Within DFT-r2SCAN, gadolinium cobalt germanide (Gd2CoGe2) (space group #12) is found to have a nearest neighbours (Co–Ge) of 2.40 Å and a nearest neighbours (Gd–Ge) of 2.94 Å.

scandium tantalum chloride (ScTa6Cl18) (space group #148) was studied in DFT-r2SCAN, where its nearest neighbours (Ta–Cl) equals 2.43 Å and its nearest neighbours (Sc–Cl) equals 2.51 Å.

Within r2SCAN+rVV10, Rb8I3Cl4 (space group #12) is found to have a nearest neighbours (Rb–Cl) of 3.32 Å and a nearest neighbours (Rb–I) of 3.47 Å.

Within r2SCAN+rVV10, Tl2MnSiS4 (space group P-1) is found to have a nearest neighbours (Si–S) of 2.13 Å, a nearest neighbours (Mn–S) of 2.41 Å and a nearest neighbours (Tl–S) of 3.14 Å.

LiPuNS (space group R-3m) was studied in DFT-r2SCAN, where its nearest neighbours (Pu–N) equals 2.24 Å and its nearest neighbours (Li–S) equals 2.38 Å.

K2PaPuO6 (space group P4/mmm) was studied in DFT-r2SCAN, where its nearest neighbours (Pu–O) equals 2.12 Å, its nearest neighbours (Pa–O) equals 2.16 Å and its nearest neighbours (K–O) equals 2.99 Å.

Within DFT-r2SCAN, lanthanum yttrium nitride (La2Y3N4) (space group #12) is found to have a nearest neighbours (Y–N) of 2.33 Å and a nearest neighbours (La–N) of 2.44 Å.

Within DFT-r2SCAN, Sr5Si2P (space group I4/mcm) is found to have a nearest neighbours (Si–Si) of 2.49 Å, a nearest neighbours (Sr–Si) of 3.22 Å and a nearest neighbours (Sr–P) of 3.38 Å.

cobalt fluoride (CoF3) (space group #152) was studied in r2SCAN+U, where its nearest neighbours (Co–F) equals 1.84 Å.

Within DFT-r2SCAN, lanthanum zinc nitride (La4ZnN2) (space group #63) is found to have a nearest neighbours (La–N) of 2.54 Å and a nearest neighbours (La–Zn) of 3.02 Å.

calcium bismuth fluoride (CaBiF6) (space group #148) was studied in DFT-r2SCAN, where its nearest neighbours (Bi–F) equals 2.13 Å and its nearest neighbours (Ca–F) equals 2.26 Å.

Within r2SCAN+rVV10, copper palladium sulfide (CuPdS4) (space group #2) is found to have a nearest neighbours (S–S) of 2.05 Å, a nearest neighbours (Cu–S) of 2.31 Å and a nearest neighbours (Pd–S) of 2.33 Å.

Within r2SCAN+rVV10, lanthanum ruthenium chloride (La6RuCl11) (space group #12) is found to have a nearest neighbours (La–Ru) of 2.55 Å and a nearest neighbours (La–Cl) of 2.89 Å.

Within DFT-r2SCAN, cerium phosphide (CeP) (space group #65) is found to have a nearest neighbours (Ce–P) of 3.00 Å.

Within DFT-r2SCAN, Ba5Ge2Sb (space group I4/mcm) is found to have a nearest neighbours (Ge–Ge) of 2.72 Å, a nearest neighbours (Ba–Ge) of 3.42 Å and a nearest neighbours (Ba–Sb) of 3.72 Å.

CrAs2F (space group #2) was studied in DFT-r2SCAN, where its nearest neighbours (Cr–F) equals 1.91 Å and its nearest neighbours (As–As) equals 2.39 Å.

CePaN2Se (space group #8) was studied in DFT-r2SCAN, where its nearest neighbours (Pa–N) equals 2.20 Å, its nearest neighbours (Ce–N) equals 2.41 Å and its nearest neighbours (Pa–Se) equals 3.05 Å.

Within DFT-r2SCAN, calcium lanthanum nitride (Ca2La2N3) (space group #12) is found to have a nearest neighbours (La–N) of 2.43 Å and a nearest neighbours (Ca–N) of 2.48 Å.

Within r2SCAN+U+rVV10, Mo2SbO8 (space group #12) is found to have a nearest neighbours (Mo–O) of 1.77 Å and a nearest neighbours (Sb–O) of 1.97 Å.

silver neptunium bromide (Ag2NpBr6) (space group #162) was studied in r2SCAN+rVV10, where its nearest neighbours (Np–Br) equals 2.78 Å and its nearest neighbours (Ag–Br) equals 2.86 Å.

MgCoFeO4 (space group P4122) was studied in r2SCAN+U, where its nearest neighbours (Co–O) equals 1.93 Å, its nearest neighbours (Mg–O) equals 1.96 Å and its nearest neighbours (Fe–O) equals 2.02 Å.

Within DFT-r2SCAN, FrPoF6 (space group #166) is found to have a nearest neighbours (Po–F) of 2.05 Å and a nearest neighbours (Fr–F) of 3.17 Å.

Within r2SCAN+U, lithium silver cobalt fluoride (LiAgCoF6) (space group #15) is found to have a nearest neighbours (Co–F) of 1.85 Å, a nearest neighbours (Li–F) of 1.94 Å and a nearest neighbours (Ag–F) of 2.10 Å.

Within DFT-r2SCAN, YZr3 intermetallic (space group #187) is found to have a nearest neighbours (Zr–Zr) of 3.15 Å and a nearest neighbours (Y–Y) of 3.33 Å.

Within r2SCAN+U, Mn3In2O8 (space group P-1) is found to have a nearest neighbours (Mn–O) of 1.87 Å and a nearest neighbours (In–O) of 2.09 Å.

cesium iodide (Cs6I5) (space group #12) was studied in r2SCAN+rVV10, where its nearest neighbours (Cs–I) equals 3.83 Å.

La2ZnAl2 intermetallic (space group #12) was studied in DFT-r2SCAN, where its nearest neighbours (Zn–Al) equals 2.62 Å and its nearest neighbours (La–Al) equals 3.24 Å.

cobalt iron chromium sulfide (CoFeCr4S8) (space group #216) was studied in DFT-r2SCAN, where its nearest neighbours (Co–S) equals 2.29 Å, its nearest neighbours (Fe–S) equals 2.30 Å and its nearest neighbours (Cr–S) equals 2.40 Å.

Within DFT-r2SCAN, barium bismuth hafnium oxide (Ba3BiHf2O9) (space group #164) is found to have a nearest neighbours (Hf–O) of 2.07 Å, a nearest neighbours (Bi–O) of 2.21 Å and a nearest neighbours (Ba–O) of 2.99 Å.

sodium neptunium fluoride (Na3NpF8) (space group #139) was studied in DFT-r2SCAN, where its nearest neighbours (Np–F) equals 2.18 Å and its nearest neighbours (Na–F) equals 2.38 Å.

Within DFT-r2SCAN, lanthanum niobium sulfide (LaNb4S8) (space group #12) is found to have a nearest neighbours (Nb–S) of 2.43 Å and a nearest neighbours (La–S) of 2.84 Å.

barium rhodium phosphide (Ba4RhP) (space group #12) was studied in r2SCAN+rVV10, where its nearest neighbours (Ba–Rh) equals 3.03 Å and its nearest neighbours (Ba–P) equals 3.13 Å.